Computed values

amorphous In-Zn oxide (In:Zn = 2:1), In atom (with a share of the trapped electrons; neighbours O at 2.05, 2.17, 2.19 and 2.40 Å; nearest metal In at 2.94 Å; 1.55 Å from the defect) at an O vacancy (charge 0; the missing O was bonded to 2 In and 1 Zn; nearest metals In at 1.5 Å, In at 1.9 Å, Zn at 2.1 Å, Zn at 3.6 Å and In at 3.6 Å) by DFT (r2SCAN) (remark: such values missed their lab check, which had only other elements; a learned potential made the glass; includes a lasting rearrangement of the glass) => C_Q (e²qQ/h) of ¹¹⁵In -225 MHz, electric field gradient asymmetry parameter 0.20
amorphous mixed oxide of indium, gallium and zinc in the atomic proportions 5:1:6, In atom (bonded to 6 O at 2.10 to 2.27 Å), melt-quench model no. 6, without defects by r2SCAN with semicore states (remark: such values missed their lab check, which had only other elements; a learned potential made the glass) => C_Q (e²qQ/h) of ¹¹⁵In -72 MHz
amorphous InGaO_x (In/Ga = 1/2), In atom (bonded to 6 O; to 5 O without the defect; 2.55 Å from the defect) at interstitial H (charge +1; as a hydroxyl; nearest metals Ga at 2.3 Å, In at 2.6 Å, In at 2.6 Å, Ga at 2.7 Å and Ga at 2.7 Å) by HSE06 on r2SCAN geometries (remark: such values missed their lab check, which had only other elements; a learned potential made the glass; the sign means little, as η is near 1) => C_Q (e²qQ/h) of ¹¹⁵In -248 MHz
amorphous mixed oxide of indium, gallium and zinc in the atomic proportions 2:3:1, In atom (bonded to 6 O at 2.08 to 2.30 Å), melt-quench model no. 5, without defects by LAK on r2SCAN geometries (remark: such values missed their lab check, which had only other elements; a learned potential made the glass; the sign means little, as η is near 1) => C_Q (e²qQ/h) of ¹¹⁵In -255 MHz